Computed values

Q: What does r²SCAN+rVV10 give for a substrate-free (100) film of beta-Ga2O3 (C2/m) made up of 6 cationic layers (indexed on a 12.2 × 3.0 × 5.8 Å cell, 2×1 cell, bare, doped with 1 Al for Ga per 35 Å² cell, dopants in the outermost cation layer) (remark: this method missed its lab check)?
A: The E(Al in the given layer) − E(Al at the film center) is 0.168 eV per Al.

Q: What does r²SCAN+rVV10 give for a free-standing (001) film of 6 cation layers cut from monoclinic (P21/c) HfO2 (2×1 cell, bare, doped with 1 Al for Hf and 1 F for O per 53 Å² cell, dopants in the outermost cation layer) (remark: this method missed its lab check; includes a lasting rearrangement of the host)?
A: The E(Al in the given layer) − E(Al at the film center) is -1.999 eV per Al.

Q: What does LDA on r²SCAN+rVV10 geometries give for a free-standing (-111) slab of monoclinic (P21/c) ZrO2 with 6 cation layers (with 2 H2O taken up on each face, doped with 1 Al for Zr and 1 interstitial H per 44 Å² cell, dopants in the second cation layer) (remark: the same calculation in r2SCAN+rVV10 missed its lab check)?
A: The E(Al in the given layer) − E(Al at the film center) is -0.163 eV per Al.